DFT results

According to PBE+D3(BJ), Bi₂Sb₂STe₅ in P1̄ has a lattice constant a of 4.263 Å, a lattice constant b of 7.368 Å and a lattice constant c of 10.26 Å. At the GGA-PBEsol level, a Si-for-Ge substitution (Si_Ge) in BeGeAs₂ in R3m (substitution level 1/7) shows a lattice constant a of 3.815 Å, a lattice constant c of 18.59 Å, a mean distance from the doped site to its 4 nearest neighbours of 2.383 Å and a change in volume per atom of -0.636 %. At the GGA-PBE level, SrCu₂O₃ in Pmmn shows a lattice constant a of 3.986 Å, a lattice constant b of 11.54 Å, a lattice constant c of 3.577 Å, a density of 5.302 g/cm³, a mean distance to the nearest neighbour of 2.027 Å and a shortest distance between two atoms of 1.902 Å. According to GGA-PBEsol, a N-for-O substitution (N_O) in alpha-quartz SiO₂ in P3₂21 (5.56% N doping) has a lattice constant a of 4.952 Å, a lattice constant c of 5.448 Å, a mean distance from the doped site to its 2 nearest neighbours of 1.707 Å and a change in volume per atom of 0.671 %.